{"formula": "c-BN", "case": "carbon atom occupying a nitrogen lattice site adjacent to a vacant nitrogen site (C_N–Va_N), charge +1, spin 1/2, about Cs symmetry, nucleus: B with 1 C at 1.49 Å and 2 N at 1.50 Å, 2.94 Å from the atom with the most spin", "xc": "HSE", "remark": "in a test radical the isotropic part was over 25% off the all-electron value", "principal ¹¹B hyperfine value (smallest in size) [MHz]": -0.16, "principal ¹¹B hyperfine value (middle in size) [MHz]": -0.22, "principal ¹¹B hyperfine value (largest in size) [MHz]": 14.3, "core-polarization part of the isotropic ¹¹B hyperfine coupling [MHz]": -4.75}